Simulation summary

Formula, Space group, System, Functional, Remark, Result
MgZrZn₂, Fm3̄m, "(110) slab, t_film = 11.5 Å", GAM, -, average DOS within approximately ±0.2 eV of the Fermi level 0.557 states/eV per atom
ZrNb₂Mo, P4/mmm, "(110) slab, t_film = 9.1 Å", DFT (LDA), -, average DOS within approximately ±0.2 eV of the Fermi level 1.001 states/eV per atom
Sc₄SiPS₂, I4̄m2, "(100) slab, t_film = 7.9 Å", r2SCAN+rVV10, doubtful, average DOS within approximately ±0.2 eV of the Fermi level 0.280 states/eV per atom
Mg₂Au₃Bi, P4/mmm, "(110) slab, t_film = 7.1 Å", r2SCAN+SOC, doubtful, average DOS within approximately ±0.2 eV of the Fermi level 0.382 states/eV per atom
Ti₆CoCu, I4/mmm, "(100) slab, t_film = 10.5 Å", DFT-PBEsol, -, average DOS within approximately ±0.2 eV of the Fermi level 1.200 states/eV per atom
BaIrNiZn, R3m, "(11-20) surface, 4.3 Å film", r2SCAN+rVV10, -, average DOS within approximately ±0.2 eV of the Fermi level 0.653 states/eV per atom
Fe₃SnGe, R3̄m, "(101̄1) slab, t_film = 8.5 Å", DFT-PBEsol, -, average DOS within approximately ±0.2 eV of the Fermi level 0.790 states/eV per atom; spin polarization ratio near the Fermi energy -8.08 %; maximum site-projected spin moment 2.175 μB
Rh₅AgIn₄, P4/mmm, -, DFT (r2SCAN), -, average DOS within approximately ±0.2 eV of the Fermi level 0.343 states/eV per atom